compound, case, method, remark, ΔE‡ relative to the separated reactants [eV], activation barrier relative to the adsorbed state [eV], E(adsorbed products) − E(separated reactants) [eV], overall energy change of reaction from isolated reactants to isolated products [eV]
amorphous SiO₂ with 4.1 OH/nm², "reaction O-H* + Ru(EtCp)2 → O-Ru(EtCp)* + EtCpH (Ru(EtCp)2 = bis(ethylcyclopentadienyl)ruthenium) at a full inhibitor layer of pivalic acid (bound by tBuCOOH + OH* → C5H9O2* + H2O; 2.8 per nm²), 1.45 nm² surface unit cell", ωB97M-V//r2SCAN+rVV10, not checked against measurements; one patch of a glass that a learned potential made; the slab has a lower form, 2.73, 3.54, 1.94, 2.02